DFT results

With r2SCAN, we obtain for Mo substituting for Sc in ScZrN2 (space group P4/mmm) (1 in 8) an electronic density of states near the Fermi level (within about 0.4 eV) of 0.261 states/eV per atom. With PBEsol, we obtain for AgW3 (space group Pm-3m, #221) an electronic density of states near the Fermi level (within about 0.4 eV) of 0.583 states/eV per atom. With PBEsol, we obtain for InRu3Zr2 (space group P4/mmm, #123) an electronic density of states near the Fermi level (within about 0.4 eV) of 0.429 states/eV per atom. Calculations on a neutral O vacancy (V_O) in GaOZr3 (space group Cmcm, #63) (30-atom simulation cell) with LDA yield an electronic density of states near the Fermi level (within about 0.4 eV) of 0.700 states/eV per atom. Calculations on MnCo2Ni12 (space group C2/m) with BLYP yield an electronic density of states near the Fermi level (within about 0.4 eV) of 1.377 states/eV per atom, a spin polarisation of the electronic states near the Fermi level of -53.39 % and a highest spin magnetic moment among all atomic sites of 2.809 μB. Calculations on ZrNi3Ge2 (space group P63/mmc) with MGGAC yield an electronic density of states near the Fermi level (within about 0.4 eV) of 0.610 states/eV per atom. With PBEsol, we obtain for NiRhSi2 (space group P4mm, #99) an electronic density of states near the Fermi level (within about 0.4 eV) of 0.386 states/eV per atom. With PBEsol, we obtain for GdFe2B2 (space group I4/mmm) an electronic density of states near the Fermi level (within about 0.4 eV) of 0.798 states/eV per atom, a spin polarisation of the electronic states near the Fermi level of -31.76 % and a highest spin magnetic moment among all atomic sites of 6.986 μB. Calculations on GaMnPd14 (space group P4/mmm, #123) with r2SCAN yield an electronic density of states near the Fermi level (within about 0.4 eV) of 1.046 states/eV per atom, a spin polarisation of the electronic states near the Fermi level of -11.81 % and a highest spin magnetic moment among all atomic sites of 4.273 μB. Calculations on a Bi-for-Si substitution (Bi_Si) in Hf5Si3 (space group P63/mcm, #193) (substitution level 1/12) with PBEsol yield an electronic density of states near the Fermi level (within about 0.4 eV) of 0.518 states/eV per atom. Calculations on a Te-for-Se substitution (Te_Se) (site 2 of 4) in 4Hc-tantalum diselenide (substitution level 1/24) with HSE06+D3(BJ) yield an electronic density of states near the Fermi level (within about 0.4 eV) of 0.548 states/eV per atom. Calculations on a neutral B vacancy (V_B) in BCaRu2Zn2 (space group P4/mmm, #123) (24-atom simulation cell) with HISS yield an electronic density of states near the Fermi level (within about 0.4 eV) of 0.517 states/eV per atom. With BEEF-vdW, we obtain for Cd substituting for In in Ti4InN (space group P21/m) (1 in 4) an electronic density of states near the Fermi level (within about 0.4 eV) of 0.910 states/eV per atom. With PBEsol, we obtain for Sc substituting for Zr in ZrRhGa (space group P-62m) (11.1% Sc) (remark: doubtful: the cells may differ in a second way, such as a distortion that only some of them made, so their differences needn't come from the stated change) an electronic density of states near the Fermi level (within about 0.4 eV) of 0.566 states/eV per atom. Calculations on MoS3Se7Ta4 (space group Cm, #8) with r2SCAN+D3(BJ) yield an electronic density of states near the Fermi level (within about 0.4 eV) of 0.521 states/eV per atom. With PBEsol, we obtain for a neutral Pt vacancy (site 3 of 3) in Co3Pt5 (space group Cmmm) (32-atom cell) an electronic density of states near the Fermi level (within about 0.4 eV) of 1.245 states/eV per atom, a spin polarisation of the electronic states near the Fermi level of -47.16 %, a net magnetic moment of the simulation cell (spin only) of 29.19 μB and a highest spin magnetic moment among all atomic sites of 1.990 μB. Calculations on neutral Ta on the Ti site (Ta_Ti) in MoRuTaTi (space group F-43m, #216) (32-atom simulation cell) with PBEsol yield an electronic density of states near the Fermi level (within about 0.4 eV) of 0.622 states/eV per atom. With PBEsol, we obtain for Au6CuSn12 (space group R-3, #148) (remark: doubtful) an electronic density of states near the Fermi level (within about 0.4 eV) of 0.396 states/eV per atom. Calculations on Al2AsP (space group C2/m, #12) with LDA yield an electronic density of states near the Fermi level (within about 0.4 eV) of 0.224 states/eV per atom. Calculations on a Zn-for-Fe substitution (Zn_Fe) in FePt9Rh2 (space group P4/mmm, #123) (substitution level 1/4) with PBEsol yield an electronic density of states near the Fermi level (within about 0.4 eV) of 1.299 states/eV per atom, a spin polarisation of the electronic states near the Fermi level of -2.80 %, a net magnetic moment of the simulation cell (spin only) of 13.72 μB and a highest spin magnetic moment among all atomic sites of 3.269 μB. With vdW-DF, we obtain for neutral H at an interstitial site (H_i) in GeHfPt (space group P31m, #157) (27-atom simulation cell) an electronic density of states near the Fermi level (within about 0.4 eV) of 0.338 states/eV per atom. Calculations on neutral Se on the Mo site (Se_Mo) (site 3 of 3) in Mo3ReS4Se4 (space group Pmm2, #25) (24-atom simulation cell) with rVV10 yield an electronic density of states near the Fermi level (within about 0.4 eV) of 0.423 states/eV per atom. With PBEsol, we obtain for SrNiZnGe2 (space group F222) an electronic density of states near the Fermi level (within about 0.4 eV) of 0.451 states/eV per atom, an arithmetic mean of the Voigt and Reuss shear moduli of 41.27 GPa, a Hill-averaged Young's modulus of 105.8 GPa, a Poisson's ratio (Voigt–Reuss–Hill average) of 0.282, a polycrystalline P-wave velocity of 4.555 km/s and a vt (polycrystal) of 2.510 km/s. Calculations on a Ga-for-B substitution (Ga_B) in dinickel boride (Ni2B) (space group I4/mcm, #140) (substitution level 1/8) with WC yield an electronic density of states near the Fermi level (within about 0.4 eV) of 0.701 states/eV per atom. With PBEsol, we obtain for a neutral Ni vacancy (V_Ni) in Ag2Al3Ni (space group P-6m2, #187) (24-atom simulation cell) an electronic density of states near the Fermi level (within about 0.4 eV) of 0.293 states/eV per atom. With PBEsol, we obtain for Ca2NSrZn (space group P4/mmm, #123) an electronic density of states near the Fermi level (within about 0.4 eV) of 0.702 states/eV per atom. Calculations on a Mn-for-Ni substitution (Mn_Ni) (next to 2 Ag, 4 Cu, 4 Ni and 2 Sn) in AgCu4Ni8Sn3 (space group Pmmm, #47) (substitution level 1/16) with r2SCAN+rVV10 yield an electronic density of states near the Fermi level (within about 0.4 eV) of 0.468 states/eV per atom, a spin polarisation of the electronic states near the Fermi level of -6.75 %, a net magnetic moment of the simulation cell (spin only) of 3.868 μB and a highest spin magnetic moment among all atomic sites of 3.895 μB. Calculations on a neutral W vacancy (V_W) (site 2 of 2) in C4SiTi2W (space group Pm, #6) (32-atom simulation cell) with AM05 yield an electronic density of states near the Fermi level (within about 0.4 eV) of 0.281 states/eV per atom. Calculations on Co6Si6Ti (space group P6/mmm, #191) with r2SCAN yield an electronic density of states near the Fermi level (within about 0.4 eV) of 0.510 states/eV per atom, a spin polarisation of the electronic states near the Fermi level of -2.94 % and a highest spin magnetic moment among all atomic sites of 0.585 μB. With N12, we obtain for a neutral Pd vacancy (Vac_Pd) (site 1 of 5) in Pd12VY3 (space group P4/mmm, #123) (32-atom simulation cell) an electronic density of states near the Fermi level (within about 0.4 eV) of 0.538 states/eV per atom. With HSE06, we obtain for Cr substituting for Mn in MnCoB2 (space group Pmc21) (25% Cr) (remark: doubtful: the cell isn't fully relaxed) an electronic density of states near the Fermi level (within about 0.4 eV) of 0.185 states/eV per atom, a spin polarisation of the electronic states near the Fermi level of 17.89 %, a net magnetic moment of the simulation cell (spin only) of 18.31 μB and a highest spin magnetic moment among all atomic sites of 3.427 μB. With r2SCAN, we obtain for a P-for-S substitution (P_S) (next to 3 W) in S6Se2VW3 (space group Imm2, #44) (substitution level 1/12) an electronic density of states near the Fermi level (within about 0.4 eV) of 0.406 states/eV per atom.